SiO2 (amorphous, dried, strained and exposed Si, free OH: 1.4/nm²), O atom (bonded to C and Si, and to Si of the surface; O-C 1.44 Å, O-Si 1.92 Å, O-surface Si 1.75 Å) of intact adsorbed Si(nPr)(OMe)3, surface concentration Γ = 0.69 nm⁻²
functional: PBEsol ΔSCF on r2SCAN+rVV10 geometries
remark: its lab check passed, but had no case like this; one small patch, and a learned potential made the glass; the surface is metastable, as it has a lower form
oxygen 1s ionisation energy referred to the adsorbate-free surface's vacuum level after calibration against a single measured line: 539.48 eV
ΔE_B(O 1s) relative to the substrate line: 1.31 eV

clean α-Al2O3(0001), surface O atom (bonded to 2 Al, and to C of the adsorbate; 0.1 Å above the adsorbate-free surface's top heavy atom) beside intact adsorbed hexafluorobutadiene, surface concentration Γ = 0.73 nm⁻²
functional: HSE06 ΔSCF on r2SCAN+rVV10 geometries
remark: its lab check passed, but had no case like this
oxygen 1s ionisation energy referred to the adsorbate-free surface's vacuum level after calibration against a single measured line: 537.89 eV
ΔE_B(O 1s) relative to the substrate line: 2.65 eV

bare (001) surface of monoclinic HfO2, surface O atom (bonded to 4 Hf; 2.9 Å below the adsorbate-free surface's top heavy atom) beside intact adsorbed acetylacetone (enol), surface concentration Γ = 0.95 nm⁻²
functional: HSE06 ΔSCF on r2SCAN+rVV10 geometries
remark: its lab check passed, but had no case like this; the surface is metastable, as it has a lower form; at best metastable, as a reacted form is lower; a bond of the surface opens
oxygen 1s ionisation energy referred to the adsorbate-free surface's vacuum level after calibration against a single measured line: 535.92 eV
ΔE_B(O 1s) relative to the substrate line: -0.12 eV

bare amorphous InGaZnO4, surface O atom (bonded to H, Ga and In; 0.1 Å below the adsorbate-free surface's top heavy atom) beside reacted HF (split into F (on In and Zn) and H (on O)), coverage 0.86 per nm²
functional: r2SCAN ΔSCF on r2SCAN+rVV10 geometries
remark: its lab check passed, but had no case like this; one small patch, and a learned potential made the glass; other products may be lower
oxygen 1s ionisation energy referred to the adsorbate-free surface's vacuum level after calibration against a single measured line: 538.76 eV
ΔE_B(O 1s) relative to the substrate line: 2.72 eV
O 1s XPS shift due to initial-state effects, measured from the substrate's own peak: 1.45 eV
O 1s final-state shift vs. the substrate line: 1.27 eV

pristine RuAl(110), O atom (in C4O4W; bonded to C, and to Ru of the surface; O-C 1.19 Å, O-surface Ru 2.29 Å) of reacted W(CO)6 (split into C4O4W (on Al and Ru) and 2 × CO (on Ru)), surface concentration Γ = 1.00 nm⁻²
functional: RPBE ΔSCF on r2SCAN+rVV10 geometries
remark: its lab check passed, but had no case like this; other products may be lower
O 1s XPS peak position on a Fermi-referenced binding-energy scale calibrated with one measured line: 531.63 eV